| formula | symmetry | case | functional | remark | result | experiment |
|---|---|---|---|---|---|---|
| YScCuAg | F-43m | - | vdW-DF3-opt1 | - | mean atomic volume 19.9 Å³ per atom | - |
| CoCu5 | Cmmm | - | PET-OMat-S (machine-learned potential) | - | shear modulus (VRH average) 53.76 GPa; Young's modulus (Voigt–Reuss–Hill average) 143.9 GPa; ν_VRH 0.339; longitudinal wave speed cL in a polycrystal 4.961 km/s; polycrystalline shear wave velocity 2.451 km/s; Debye temperature derived from elastic moduli 361.4 K | - |
| NaGaO2 | I-42d | -3% biaxial strain in (100), no Poisson relaxation | DFT-LDA | - | strain energy 14.75 meV atom⁻¹; half-trace of the in-plane stress tensor (compression negative) -6.424 GPa | - |
| Ba2SrCaC4O12 | Pm | - | AM05 | doubtful: it includes the strain energy of another functional's geometry | heat of formation -2.30 eV/atom | - |
| RhIn2 | Cmc21 | - | MACE-MPA-0 (machine-learned potential) | without LO-TO splitting | highest-frequency Γ mode without LO–TO splitting 195 cm^-1 | - |
| BaCa2PAs | P4mm | in the unit cell of BaCa2PSb | HSE06 hybrid DFT | - | calculated bandgap 1.99 eV | - |
| two-layer pseudowollastonite (CaSiO3) | - | under uniaxial strain of +2.4% in the [001] direction | r2SCAN meta-GGA | - | strain energy 2.861 meV atom⁻¹; axial stress under uniaxial loading (tensile positive) 2.937 GPa | - |
| cuprite (Cu2O) | - | under uniaxial strain of -3% in the [110] direction | DFT (PBEsol) | without LO-TO splitting | highest-frequency Γ mode without LO–TO splitting 658 cm^-1 | unstrained Cu2O (Pn-3m): highest zone-centre phonon 79 meV, or 637 cm⁻¹ (Γ4- (Γ15-) mode) |
| HfTiMoNi | P4mm | in the unit cell of HfTiMoPd | r2SCAN meta-GGA | - | bulk resistivity at room temperature 30.5 μΩ cm | - |
| Ge3Sn3Se2Te4 | C2/m | - | r2SCAN meta-GGA | without LO-TO splitting | highest-frequency Γ mode without LO–TO splitting 164 cm^-1 | - |
| MnPd8 | I4/mmm | - | MACE-MPA-0 (machine-learned potential) | - | mean atomic volume 15.4 Å³ per atom | - |
| β-Bi2Ti4O11 | - | -2% isotropic strain within the (001) plane | DFT (PBEsol) | - | strain energy 8.281 meV atom⁻¹; half-trace of the in-plane stress tensor (compression negative) -5.535 GPa | - |